Computed values

DFT-r2SCAN run on Ca2Pt2Ga (Immm) finished: formation energy = -1.03 eV per atom
DFT-r2SCAN run on Os2AlSi (P21) finished: formation energy = -0.38 eV per atom
DFT-r2SCAN run on InO (indium monoxide) (I4/mmm) finished: formation energy = -1.55 eV per atom
DFT-r2SCAN run on Mo3C2 (Pmn21) finished: formation energy = -0.06 eV per atom; vs experiment: Mo3C2 (phase not stated): formation enthalpy -64 kJ/mol, or -0.133 eV/atom
DFT-r2SCAN run on SrAl2H2 (P-3m1) finished: formation energy = -0.37 eV per atom
r²SCAN+rVV10 run on Rb3Ba4O (P4/mmm) finished: formation energy = -0.54 eV per atom
r²SCAN+U run on CuCo3O4 (Cmce) finished: formation energy = -1.09 eV per atom
r²SCAN+rVV10 run on LiSrBi (P63/mmc) finished: formation energy = -1.00 eV per atom
DFT-PBEsol run on LaRuN2 (P4/mmm) finished: formation energy = -0.83 eV per atom
r²SCAN+rVV10 run on ordered HfGeTe2.5Se0.5 (P3m1) finished: formation energy = -0.69 eV per atom
DFT-r2SCAN run on Ta7Bi (Pm-3) finished: formation energy = 0.05 eV per atom
r²SCAN+rVV10 run on SrBr2 (Pnma) finished: formation energy = -2.41 eV per atom; vs experiment: SrBr2 (P4/n): formation enthalpy -716 kJ/mol (298 K)